Relaxed structures from a DFT study of AsH3 adsorbed on bare Si0.5Ge0.5(100), with buckled dimers (p(2×2))

They can include metastable forms and reference structures, such as a clean host or a free molecule. Learned potentials proposed many of the starting structures, and made any amorphous part.

A slab (AsGe28H19Si28), relaxed in r2SCAN+rVV10 with the first 32 atoms held:
76
Lattice="11.0667 0 0 0 11.0667 0 0 0 27" pbc="T T F"
H 3.598 0.842 5.015
H 9.121 0.841 5.006
H 4.704 1.916 5.021
H 10.257 1.954 5.036
H 0.807 3.582 5.037
H 6.372 3.599 5.017
H 1.93 4.685 5.029
H 7.483 4.721 5.046
H 9.133 6.326 5.044
H 3.584 6.371 5
H 4.724 7.489 5.036
H 10.237 7.505 5.044
H 0.831 9.102 5.049
H 6.342 9.119 5.042
H 1.928 10.234 5.017
H 7.467 10.225 5.018
Ge 2.767 0 5.959
Ge 8.3 0 5.959
Si 0 2.767 5.959
Ge 5.533 2.767 5.959
Ge 2.767 5.533 5.959
Si 8.3 5.533 5.959
Si 0 8.3 5.959
Si 5.533 8.3 5.959
Si 1.383 1.383 7.343
Ge 6.917 1.383 7.343
Si 4.15 4.15 7.343
Ge 9.683 4.15 7.343
Si 1.383 6.917 7.343
Si 6.917 6.917 7.343
Ge 4.15 9.683 7.343
Ge 9.683 9.683 7.343
Si 2.71 2.824 8.67
Si 0.045 5.521 8.703
Ge 5.543 5.527 8.718
Ge 2.769 8.257 8.743
Si 8.242 8.322 8.686
Si 5.54 11.061 8.717
Ge 0.005 0.032 8.762
Ge 8.348 2.72 8.79
Ge 4.107 1.417 9.98
Si 6.961 4.165 10.048
Ge 9.653 6.921 9.973
Si 1.424 9.695 10.049
Si 1.35 4.135 10.139
Si 9.731 1.375 10.242
Ge 4.176 6.894 10.231
Ge 6.887 9.678 10.175
Ge 5.564 2.792 11.375
Si 8.293 5.552 11.359
Ge 0.001 8.321 11.382
Si 2.783 11.058 11.353
Si 0.049 2.748 11.587
Ge 2.738 5.463 11.627
Si 5.532 8.299 11.643
Ge 8.342 11.043 11.649
Si 4.023 9.716 12.832
Si 1.508 1.319 12.854
Ge 6.919 1.518 12.946
Ge 9.587 4.155 12.883
Si 7.019 6.878 12.858
Ge 4.079 3.947 13.038
Ge 1.421 7.039 13
Si 9.653 9.507 12.977
Si 6.191 4.823 13.628
Si 0.663 10.345 13.598
Si 10.37 6.25 13.68
Si 4.916 0.559 13.869
Ge 7.856 3.262 14.508
Ge 8.665 7.814 14.466
Ge 2.379 8.835 14.459
Ge 3.124 2.176 14.566
H 6.87 9.64 15.736
As 5.801 10.695 15.92
H 6.502 0.588 16.835
H 4.876 10.011 16.882

A slab (AsGe28H19Si28), relaxed in r2SCAN+rVV10 with the first 32 atoms held:
76
Lattice="11.0667 0 0 0 11.0667 0 0 0 27" pbc="T T F"
H 3.598 0.842 5.015
H 9.121 0.841 5.006
H 4.704 1.916 5.021
H 10.257 1.954 5.036
H 0.807 3.582 5.037
H 6.372 3.599 5.017
H 1.93 4.685 5.029
H 7.483 4.721 5.046
H 9.133 6.326 5.044
H 3.584 6.371 5
H 4.724 7.489 5.036
H 10.237 7.505 5.044
H 0.831 9.102 5.049
H 6.342 9.119 5.042
H 1.928 10.234 5.017
H 7.467 10.225 5.018
Ge 2.767 0 5.959
Ge 8.3 0 5.959
Si 0 2.767 5.959
Ge 5.533 2.767 5.959
Ge 2.767 5.533 5.959
Si 8.3 5.533 5.959
Si 0 8.3 5.959
Si 5.533 8.3 5.959
Si 1.383 1.383 7.343
Ge 6.917 1.383 7.343
Si 4.15 4.15 7.343
Ge 9.683 4.15 7.343
Si 1.383 6.917 7.343
Si 6.917 6.917 7.343
Ge 4.15 9.683 7.343
Ge 9.683 9.683 7.343
Si 2.712 2.826 8.675
Si 0.043 5.517 8.697
Ge 5.543 5.52 8.725
Ge 2.771 8.257 8.74
Si 8.244 8.321 8.69
Si 5.542 11.06 8.716
Ge 0.006 0.033 8.763
Ge 8.348 2.721 8.788
Ge 4.093 1.393 9.982
Ge 9.641 6.896 9.969
Si 1.408 9.671 10.046
Si 6.947 4.139 10.059
Si 1.356 4.15 10.14
Si 9.733 1.386 10.239
Ge 4.185 6.908 10.231
Ge 6.889 9.687 10.177
Ge 5.529 2.774 11.4
Si 8.269 5.54 11.362
Ge 11.03 8.308 11.362
Si 2.754 11.053 11.351
Si 0.046 2.77 11.578
Ge 2.719 5.516 11.628
Ge 8.345 11.057 11.647
Si 5.531 8.32 11.651
Si 1.515 1.342 12.816
Ge 9.614 4.203 12.876
Si 7.04 6.917 12.867
Si 9.694 9.516 12.919
Si 4.031 9.742 12.864
Ge 6.972 1.522 13.023
Ge 4.088 4.021 13.031
Ge 1.438 7.116 13.011
Si 4.839 0.711 13.633
Si 10.386 6.316 13.647
Si 6.204 4.88 13.663
Si 0.578 10.492 13.828
Ge 3.127 2.222 14.492
Ge 7.893 3.321 14.521
Ge 8.694 7.866 14.46
Ge 2.39 8.883 14.543
H 9.709 1.404 15.724
As 10.784 0.355 15.891
H 0.671 1.06 16.809
H 10.116 10.476 16.844

A slab (AsGe28H19Si28), relaxed in r2SCAN+rVV10 with the first 32 atoms held:
76
Lattice="11.0667 0 0 0 11.0667 0 0 0 27" pbc="T T F"
H 3.598 0.842 5.015
H 9.121 0.841 5.006
H 4.704 1.916 5.021
H 10.257 1.954 5.036
H 0.807 3.582 5.037
H 6.372 3.599 5.017
H 1.93 4.685 5.029
H 7.483 4.721 5.046
H 9.133 6.326 5.044
H 3.584 6.371 5
H 4.724 7.489 5.036
H 10.237 7.505 5.044
H 0.831 9.102 5.049
H 6.342 9.119 5.042
H 1.928 10.234 5.017
H 7.467 10.225 5.018
Ge 2.767 0 5.959
Ge 8.3 0 5.959
Si 0 2.767 5.959
Ge 5.533 2.767 5.959
Ge 2.767 5.533 5.959
Si 8.3 5.533 5.959
Si 0 8.3 5.959
Si 5.533 8.3 5.959
Si 1.383 1.383 7.343
Ge 6.917 1.383 7.343
Si 4.15 4.15 7.343
Ge 9.683 4.15 7.343
Si 1.383 6.917 7.343
Si 6.917 6.917 7.343
Ge 4.15 9.683 7.343
Ge 9.683 9.683 7.343
Si 2.712 2.824 8.674
Si 0.043 5.524 8.701
Ge 5.544 5.518 8.722
Ge 2.771 8.258 8.741
Si 8.244 8.323 8.69
Si 5.541 11.052 8.712
Ge 0.005 0.034 8.765
Ge 8.35 2.72 8.786
Ge 4.091 1.38 9.972
Ge 9.637 6.901 9.977
Si 1.408 9.675 10.049
Si 1.351 4.146 10.14
Si 6.944 4.131 10.054
Si 9.735 1.388 10.241
Ge 4.186 6.908 10.227
Ge 6.897 9.692 10.179
Ge 5.513 2.754 11.37
Si 8.265 5.54 11.353
Ge 11.041 8.319 11.384
Si 2.753 11.047 11.363
Si 0.032 2.78 11.589
Ge 2.732 5.499 11.617
Si 5.546 8.313 11.642
Ge 8.338 0.013 11.658
Si 7.054 6.904 12.838
Si 1.51 1.369 12.851
Ge 4.136 3.992 12.949
Ge 9.586 4.204 12.888
Si 4.058 9.739 12.851
Ge 6.972 1.563 13.028
Ge 1.435 7.075 13.006
Si 9.663 9.545 12.978
Si 4.853 0.719 13.624
Si 0.666 10.4 13.62
Si 10.372 6.307 13.656
Si 6.134 4.984 13.865
Ge 3.159 2.248 14.492
Ge 8.675 7.854 14.46
Ge 2.39 8.876 14.473
Ge 7.895 3.325 14.592
H 4.2 6.981 15.72
As 5.24 5.901 15.913
H 4.493 4.946 16.797
H 6.161 6.551 16.904

A slab (AsGe28H19Si28), relaxed in r2SCAN+rVV10 with the first 32 atoms held:
76
Lattice="11.0667 0 0 0 11.0667 0 0 0 27" pbc="T T F"
H 3.598 0.842 5.015
H 9.121 0.841 5.006
H 4.704 1.916 5.021
H 10.257 1.954 5.036
H 0.807 3.582 5.037
H 6.372 3.599 5.017
H 1.93 4.685 5.029
H 7.483 4.721 5.046
H 9.133 6.326 5.044
H 3.584 6.371 5
H 4.724 7.489 5.036
H 10.237 7.505 5.044
H 0.831 9.102 5.049
H 6.342 9.119 5.042
H 1.928 10.234 5.017
H 7.467 10.225 5.018
Ge 2.767 0 5.959
Ge 8.3 0 5.959
Si 0 2.767 5.959
Ge 5.533 2.767 5.959
Ge 2.767 5.533 5.959
Si 8.3 5.533 5.959
Si 0 8.3 5.959
Si 5.533 8.3 5.959
Si 1.383 1.383 7.343
Ge 6.917 1.383 7.343
Si 4.15 4.15 7.343
Ge 9.683 4.15 7.343
Si 1.383 6.917 7.343
Si 6.917 6.917 7.343
Ge 4.15 9.683 7.343
Ge 9.683 9.683 7.343
Si 2.711 2.824 8.672
Si 0.043 5.524 8.702
Ge 5.543 5.519 8.722
Ge 2.771 8.257 8.744
Si 8.242 8.322 8.685
Si 5.542 11.059 8.719
Ge 0.006 0.04 8.758
Ge 8.347 2.718 8.791
Ge 4.106 1.411 9.984
Ge 9.653 6.927 9.974
Si 1.423 9.703 10.04
Si 1.35 4.136 10.136
Si 6.96 4.154 10.058
Si 9.726 1.371 10.243
Ge 4.184 6.897 10.231
Ge 6.887 9.676 10.178
Ge 5.552 2.777 11.401
Si 8.293 5.547 11.352
Ge 0.011 8.339 11.362
Si 2.78 11.06 11.363
Si 0.037 2.755 11.578
Ge 2.728 5.482 11.617
Si 5.548 8.29 11.653
Ge 8.351 11.025 11.657
Si 1.487 1.326 12.843
Ge 9.573 4.172 12.845
Si 7.045 6.874 12.875
Ge 1.382 7.069 12.928
Si 4.034 9.696 12.863
Ge 6.958 1.486 13.02
Ge 4.077 3.986 13.037
Si 9.654 9.476 12.987
Si 6.205 4.826 13.637
Si 0.654 10.34 13.591
Si 4.836 0.659 13.663
Si 10.443 6.161 13.879
Ge 3.119 2.187 14.512
Ge 7.886 3.277 14.512
Ge 8.673 7.806 14.53
Ge 2.356 8.817 14.462
H 1.284 4.171 15.776
As 0.245 5.253 15.951
H 10.373 4.594 16.918
H 0.973 6.196 16.862

A slab (AsGe28H19Si28), relaxed in r2SCAN+rVV10 with the first 32 atoms held:
76
Lattice="11.0667 0 0 0 11.0667 0 0 0 27" pbc="T T F"
H 3.598 0.842 5.015
H 9.121 0.841 5.006
H 4.704 1.916 5.021
H 10.257 1.954 5.036
H 0.807 3.582 5.037
H 6.372 3.599 5.017
H 1.93 4.685 5.029
H 7.483 4.721 5.046
H 9.133 6.326 5.044
H 3.584 6.371 5
H 4.724 7.489 5.036
H 10.237 7.505 5.044
H 0.831 9.102 5.049
H 6.342 9.119 5.042
H 1.928 10.234 5.017
H 7.467 10.225 5.018
Ge 2.767 0 5.959
Ge 8.3 0 5.959
Si 0 2.767 5.959
Ge 5.533 2.767 5.959
Ge 2.767 5.533 5.959
Si 8.3 5.533 5.959
Si 0 8.3 5.959
Si 5.533 8.3 5.959
Si 1.383 1.383 7.343
Ge 6.917 1.383 7.343
Si 4.15 4.15 7.343
Ge 9.683 4.15 7.343
Si 1.383 6.917 7.343
Si 6.917 6.917 7.343
Ge 4.15 9.683 7.343
Ge 9.683 9.683 7.343
Si 2.71 2.826 8.672
Si 0.042 5.524 8.702
Ge 5.546 5.516 8.723
Ge 2.771 8.255 8.742
Si 8.242 8.323 8.684
Si 5.54 11.062 8.719
Ge 0.007 0.037 8.761
Ge 8.349 2.716 8.79
Ge 4.104 1.413 9.983
Ge 9.65 6.924 9.972
Si 1.425 9.697 10.043
Si 1.349 4.138 10.136
Si 6.965 4.15 10.06
Si 9.731 1.375 10.243
Ge 4.182 6.894 10.228
Ge 6.887 9.679 10.174
Ge 5.551 2.779 11.406
Si 8.295 5.548 11.357
Ge 0.004 8.333 11.368
Si 2.778 11.06 11.361
Si 0.039 2.76 11.583
Ge 2.726 5.481 11.62
Si 5.543 8.293 11.641
Ge 8.35 11.033 11.65
Si 1.481 1.32 12.843
Ge 9.594 4.186 12.87
Si 7.028 6.875 12.859
Si 4.043 9.702 12.854
Ge 6.97 1.492 13.021
Ge 4.064 3.981 13.046
Ge 1.404 7.071 12.954
Si 9.643 9.485 12.983
Si 4.848 0.663 13.643
Si 6.189 4.831 13.636
Si 0.644 10.339 13.594
Si 10.412 6.226 13.795
Ge 3.122 2.166 14.517
Ge 7.886 3.291 14.515
Ge 8.645 7.82 14.511
Ge 2.366 8.832 14.469
H 1.219 4.21 15.569
H 10.997 6.028 15.605
H 10.222 4.063 16.284
As 0.373 4.911 16.621

A slab (AsGe28H19Si28), relaxed in r2SCAN+rVV10 with the first 32 atoms held:
76
Lattice="11.0667 0 0 0 11.0667 0 0 0 27" pbc="T T F"
H 3.598 0.842 5.015
H 9.121 0.841 5.006
H 4.704 1.916 5.021
H 10.257 1.954 5.036
H 0.807 3.582 5.037
H 6.372 3.599 5.017
H 1.93 4.685 5.029
H 7.483 4.721 5.046
H 9.133 6.326 5.044
H 3.584 6.371 5
H 4.724 7.489 5.036
H 10.237 7.505 5.044
H 0.831 9.102 5.049
H 6.342 9.119 5.042
H 1.928 10.234 5.017
H 7.467 10.225 5.018
Ge 2.767 0 5.959
Ge 8.3 0 5.959
Si 0 2.767 5.959
Ge 5.533 2.767 5.959
Ge 2.767 5.533 5.959
Si 8.3 5.533 5.959
Si 0 8.3 5.959
Si 5.533 8.3 5.959
Si 1.383 1.383 7.343
Ge 6.917 1.383 7.343
Si 4.15 4.15 7.343
Ge 9.683 4.15 7.343
Si 1.383 6.917 7.343
Si 6.917 6.917 7.343
Ge 4.15 9.683 7.343
Ge 9.683 9.683 7.343
Si 5.532 0.001 8.725
Si 2.714 2.821 8.671
Si 0.05 5.514 8.696
Ge 5.547 5.527 8.719
Ge 2.763 8.261 8.742
Si 8.237 8.327 8.685
Ge 0.006 0.024 8.767
Ge 8.347 2.726 8.784
Ge 4.097 1.418 10.003
Ge 9.649 6.909 9.952
Si 1.357 4.134 10.135
Si 6.945 4.144 10.055
Si 1.433 9.697 10.069
Si 9.726 1.377 10.227
Ge 4.181 6.906 10.217
Ge 6.885 9.685 10.18
Si 8.293 5.547 11.337
Ge 5.579 2.767 11.407
Ge 11.045 8.303 11.368
Si 2.789 11.048 11.394
Ge 8.303 0.035 11.647
Si 0.058 2.731 11.566
Ge 2.766 5.46 11.607
Si 5.495 8.339 11.645
Ge 9.581 4.112 12.845
Si 6.938 6.84 12.798
Si 1.52 1.354 12.878
Si 9.713 9.624 12.91
Si 4.064 9.785 12.897
Ge 6.858 1.485 13.02
Ge 4.07 3.945 13.045
Ge 1.487 7.064 12.968
Si 6.186 4.778 13.637
Si 10.528 6.111 13.633
Si 0.732 10.377 13.617
Si 4.984 0.487 14.14
Ge 8.782 7.739 14.076
Ge 7.875 3.247 14.512
Ge 2.413 8.833 14.472
Ge 3.152 2.178 14.559
H 5.424 11.04 15.475
As 8.275 8.155 16.425
H 8.193 6.663 16.714
H 9.751 8.186 16.786

A slab (AsGe28H19Si28), relaxed in r2SCAN+rVV10 with the first 32 atoms held:
76
Lattice="11.0667 0 0 0 11.0667 0 0 0 27" pbc="T T F"
H 3.598 0.842 5.015
H 9.121 0.841 5.006
H 4.704 1.916 5.021
H 10.257 1.954 5.036
H 0.807 3.582 5.037
H 6.372 3.599 5.017
H 1.93 4.685 5.029
H 7.483 4.721 5.046
H 9.133 6.326 5.044
H 3.584 6.371 5
H 4.724 7.489 5.036
H 10.237 7.505 5.044
H 0.831 9.102 5.049
H 6.342 9.119 5.042
H 1.928 10.234 5.017
H 7.467 10.225 5.018
Ge 2.767 0 5.959
Ge 8.3 0 5.959
Si 0 2.767 5.959
Ge 5.533 2.767 5.959
Ge 2.767 5.533 5.959
Si 8.3 5.533 5.959
Si 0 8.3 5.959
Si 5.533 8.3 5.959
Si 1.383 1.383 7.343
Ge 6.917 1.383 7.343
Si 4.15 4.15 7.343
Ge 9.683 4.15 7.343
Si 1.383 6.917 7.343
Si 6.917 6.917 7.343
Ge 4.15 9.683 7.343
Ge 9.683 9.683 7.343
Si 2.72 2.814 8.67
Si 0.043 5.527 8.703
Ge 5.535 5.528 8.722
Ge 2.77 8.269 8.736
Si 8.247 8.316 8.694
Si 5.558 11.037 8.711
Ge 0.001 0.042 8.762
Ge 8.32 2.735 8.799
Ge 4.114 1.376 9.96
Ge 9.638 6.897 9.989
Si 1.406 9.684 10.047
Si 1.363 4.139 10.123
Si 6.92 4.167 10.086
Si 9.713 1.384 10.228
Ge 4.193 6.931 10.219
Ge 6.903 9.674 10.195
Si 2.828 11.004 11.343
Ge 5.558 2.688 11.396
Si 8.265 5.554 11.388
Ge 11.065 8.31 11.387
Si -0.001 2.806 11.547
Ge 2.721 5.519 11.586
Ge 8.345 0.006 11.663
Si 5.564 8.284 11.676
Si 1.42 1.313 12.752
Ge 4.295 4.221 12.936
Ge 9.553 4.155 12.91
Si 7.056 6.872 12.898
Si 4.063 9.699 12.872
Ge 6.96 1.526 13.027
Ge 1.413 7.045 13.01
Si 9.681 9.541 12.971
Si 0.715 10.31 13.609
Ge 3.439 2.118 13.732
Si 10.351 6.262 13.653
Si 5.119 0.372 14.05
Si 6.19 5.055 14.149
Ge 8.705 7.857 14.459
Ge 2.421 8.809 14.485
Ge 7.902 3.251 14.612
H 5.236 0.124 15.517
H 4.545 6.894 15.692
As 5.273 5.682 16.264
H 6.495 6.518 16.615

A slab (AsGe28H19Si28), relaxed in r2SCAN+rVV10 with the first 32 atoms held:
76
Lattice="11.0667 0 0 0 11.0667 0 0 0 27" pbc="T T F"
H 3.598 0.842 5.015
H 9.121 0.841 5.006
H 4.704 1.916 5.021
H 10.257 1.954 5.036
H 0.807 3.582 5.037
H 6.372 3.599 5.017
H 1.93 4.685 5.029
H 7.483 4.721 5.046
H 9.133 6.326 5.044
H 3.584 6.371 5
H 4.724 7.489 5.036
H 10.237 7.505 5.044
H 0.831 9.102 5.049
H 6.342 9.119 5.042
H 1.928 10.234 5.017
H 7.467 10.225 5.018
Ge 2.767 0 5.959
Ge 8.3 0 5.959
Si 0 2.767 5.959
Ge 5.533 2.767 5.959
Ge 2.767 5.533 5.959
Si 8.3 5.533 5.959
Si 0 8.3 5.959
Si 5.533 8.3 5.959
Si 1.383 1.383 7.343
Ge 6.917 1.383 7.343
Si 4.15 4.15 7.343
Ge 9.683 4.15 7.343
Si 1.383 6.917 7.343
Si 6.917 6.917 7.343
Ge 4.15 9.683 7.343
Ge 9.683 9.683 7.343
Si 2.711 2.826 8.674
Si 0.048 5.519 8.701
Ge 5.551 5.515 8.726
Ge 2.772 8.255 8.742
Si 8.242 8.323 8.686
Si 5.532 11.059 8.718
Ge 0.006 0.027 8.765
Ge 8.347 2.729 8.782
Ge 4.077 1.386 9.986
Ge 9.613 6.873 9.964
Si 6.93 4.109 10.072
Si 1.37 4.159 10.143
Si 1.402 9.661 10.059
Si 9.742 1.401 10.219
Ge 4.192 6.91 10.222
Ge 6.894 9.692 10.173
Ge 5.479 2.767 11.407
Si 8.246 5.533 11.365
Ge 11.016 8.28 11.367
Si 2.739 11.038 11.381
Ge 8.313 0.059 11.619
Si 0.049 2.779 11.568
Ge 2.78 5.482 11.631
Si 5.538 8.326 11.643
Si 6.945 6.825 12.842
Si 1.538 1.425 12.867
Ge 9.598 4.176 12.867
Si 9.739 9.67 12.884
Si 4.076 9.767 12.861
Ge 6.994 1.592 13.041
Ge 4.207 4.049 13.024
Ge 1.514 7.112 12.98
Si 4.875 0.755 13.619
Si 10.534 6.192 13.624
Si 0.744 10.454 13.61
Si 6.087 5.056 14.144
Ge 8.78 7.817 14.068
Ge 3.187 2.284 14.504
Ge 2.419 8.9 14.494
Ge 7.909 3.348 14.589
H 5.652 5.59 15.473
H 7.417 9.278 16.168
As 8.307 8.077 16.452
H 9.519 8.976 16.642

A slab (Ge28H16Si28), relaxed in r2SCAN+rVV10 with the first 32 atoms held:
72
Lattice="11.0667 0 0 0 11.0667 0 0 0 27" pbc="T T F"
H 3.598 0.842 5.015
H 9.121 0.841 5.006
H 4.704 1.916 5.021
H 10.257 1.954 5.036
H 0.807 3.582 5.037
H 6.372 3.599 5.017
H 1.93 4.685 5.029
H 7.483 4.721 5.046
H 9.133 6.326 5.044
H 3.584 6.371 5
H 4.724 7.489 5.036
H 10.237 7.505 5.044
H 0.831 9.102 5.049
H 6.342 9.119 5.042
H 1.928 10.234 5.017
H 7.467 10.225 5.018
Ge 2.767 0 5.959
Ge 8.3 0 5.959
Si 0 2.767 5.959
Ge 5.533 2.767 5.959
Ge 2.767 5.533 5.959
Si 8.3 5.533 5.959
Si 0 8.3 5.959
Si 5.533 8.3 5.959
Si 1.383 1.383 7.343
Ge 6.917 1.383 7.343
Si 4.15 4.15 7.343
Ge 9.683 4.15 7.343
Si 1.383 6.917 7.343
Si 6.917 6.917 7.343
Ge 4.15 9.683 7.343
Ge 9.683 9.683 7.343
Si 2.722 2.811 8.67
Si 0.041 5.525 8.706
Ge 5.538 5.535 8.718
Ge 2.766 8.262 8.739
Si 8.24 8.323 8.691
Si 5.548 11.052 8.719
Ge 11.064 0.036 8.762
Ge 8.339 2.727 8.79
Ge 4.115 1.398 9.987
Si 6.952 4.175 10.05
Ge 9.646 6.922 9.983
Si 1.408 9.686 10.043
Si 1.36 4.127 10.125
Si 9.709 1.369 10.242
Ge 4.188 6.92 10.233
Ge 6.895 9.678 10.194
Si 2.82 10.997 11.346
Ge 5.601 2.745 11.379
Si 8.288 5.548 11.37
Ge 0.002 8.318 11.392
Si 0.026 2.766 11.558
Ge 2.72 5.495 11.595
Si 5.531 8.316 11.677
Ge 8.33 11.06 11.687
Si 1.408 1.243 12.787
Ge 9.59 4.157 12.888
Si 7.053 6.916 12.882
Si 4.081 9.768 12.908
Ge 6.858 1.463 13.034
Ge 4.181 4.102 13.004
Ge 1.422 7.038 13.008
Si 9.654 9.507 12.992
Si 0.688 10.251 13.626
Ge 3.542 1.857 13.715
Si 6.33 4.838 13.652
Si 10.371 6.256 13.666
Si 5.165 0.277 14.34
Ge 7.906 3.212 14.528
Ge 8.693 7.824 14.501
Ge 2.437 8.795 14.481
